| Formula | Symmetry | Case | Theory | Remark | net spin magnetization integrated over the cell [μ_B] | max. atomic spin moment ms [μ_B] |
|---|---|---|---|---|---|---|
| rock salt CdS | #225 | Bi_S, 1/16 substitution | PBE | doubtful: the moment doesn't fit the electron count, so bands are partly filled on this k-mesh | 0.743 | 0.172 |